DFT results

Task: estimate the r2SCAN result for SrMgZnSn2 (P4/nmm).
Answer: D_calc 5.29 g/cm3, formation energy with respect to competing phases -24 meV/atom, atomisation energy per atom 2.76 eV atom⁻¹ and Fermi-level density of states 0.24 per eV per atom